First-principles data

LDA predicts that the (11-20) face of HfTaN2 [P-6m2] (film 7.5 angstroms in thickness) has a work function φ of 3.86 eV.